Computed values

Task: estimate the r²SCAN+rVV10 result for K3Re2NCl10 in I4/mmm.
Answer: band gap pressure coefficient -51.8 meV/GPa, calculated volume deformation potential of the band gap a_V 1.19 eV, calculated dE_g^dir/d ln V 1.15 eV, logarithmic volume derivative of the magnetic moment 0.16 and bulk modulus under hydrostatic loading 22.9 GPa

Task: estimate the r²SCAN+rVV10 result for CsKHI3 in Cmcm.
Answer: V/N 44 Å3/atom

Q: What does DFT-r2SCAN give for V2CoPt in P4/mmm?
A: The real part of the dielectric function at 633 nm is -1.3 and the dielectric loss factor ε″ at 633 nm wavelength is 34.

Q: What does DFT-r2SCAN give for Ca2Pt4SnGe3 in P-4m2?
A: The bare plasma frequency ω_pl is 4.87 eV, the RMS Fermi velocity is 6.53 ×10⁵ m/s, the electrical resistivity times electron MFP is 13.8 ×10⁻¹⁶ Ω m², the lowest plasma frequency ω_p is 2.85 eV, the maximum plasma energy ħω_p is 5.61 eV and the ρλ along the most favorable axis is 10.3 ×10⁻¹⁶ Ω m².

Q: What does DFT-r2SCAN give for HfTaN in P4/nmm?
A: The (ρλ)_max (worst transport axis) is 12.2 ×10⁻¹⁶ Ω m².

Q: What does DFT-r2SCAN give for Cs3Rb2IrO6 in C2/m?
A: The V/N is 21 Å3/atom.

Q: What does DFT-r2SCAN give for Sr8ZnIn2 in C2/m?
A: The elastic tensor component C11 is 28.8 GPa, the elastic tensor component C12 is 12.9 GPa, the elastic tensor component C13 is 9.5 GPa, the elastic tensor component C22 is 38.2 GPa, the elastic tensor component C23 is 14.5 GPa and the elastic tensor component C33 is 30.2 GPa.

Task: estimate the r²SCAN+U+rVV10 result for K3TlMn2Br8 in P-3m1.
Answer: ab-plane hole mass 3.2 m_0 and hole eff. mass (c direction) 22 m_0

Task: estimate the DFT-r2SCAN result for Ba2LaInO5 in Cmc21.
Answer: elastic tensor component C11 169 GPa, elastic tensor component C12 77.3 GPa, elastic tensor component C13 44.8 GPa, elastic tensor component C22 163 GPa, elastic tensor component C23 76.2 GPa and elastic tensor component C33 85.0 GPa

Q: What does r²SCAN+U give for FeSn(BO3)2 in P-1?
A: The electron band mass is 0.64 m_0.

Task: estimate the DFT-r2SCAN result for FeB-type TiB.
Answer: bare plasma frequency ω_pl 4.45 eV, RMS Fermi velocity 4.19 ×10⁵ m/s, electrical resistivity times electron MFP 10.6 ×10⁻¹⁶ Ω m², lowest plasma frequency ω_p 3.32 eV, maximum plasma energy ħω_p 5.95 eV and ρλ along the most favorable axis 5.94 ×10⁻¹⁶ Ω m²

Q: What does DFT-r2SCAN give for LiRu2O4 in Pnma?
A: The formation enthalpy is -1.3 eV atom⁻¹.

Task: estimate the DFT-r2SCAN result for AgRuO4 in P-1.
Answer: net magnetic moment μ 0.0 μB/atom

Task: estimate the DFT-r2SCAN result for CaB2S3O13 in P21/m.
Answer: electron band mass 0.64 m_0

Task: estimate the r²SCAN+rVV10 shifted to the HSE06 gap result for Rb2TeS4 in C2/m.
Answer: refractive index n for 589 nm light polarised nearly normal to the b–c plane 2.22, refractive index along the b axis at 589 nm 3.03 and principal index of refraction at λ = 589 nm with vibration direction 7° from c 3.25

Task: estimate the DFT-r2SCAN result for Sc4Ru2RhIn in R-3m.
Answer: Sc 3d partial density of states at the Fermi level per eV per Sc atom 0.50, Ru 4d partial density of states at the Fermi level per eV per Ru atom 0.44, Rh 4d partial density of states at the Fermi level per eV per Rh atom 0.29, In 5s partial density of states at the Fermi level per eV per In atom 0.065 and In 5p partial density of states at the Fermi level per eV per In atom 0.55